individual Cl atom on the (100) surface of Au / r2SCAN+rVV10 / distance to the closest Au atom at the energetically most favorable site: 2.49 angstrom / height above the topmost atom of the clean surface at the most stable adsorption site: 1.95 angstrom / Bader charge at the lowest-energy site: -0.43 e / abs(ms) of the adatom from Hirshfeld partitioning, lowest-energy adsorption site: 0.00 Bohr magnetons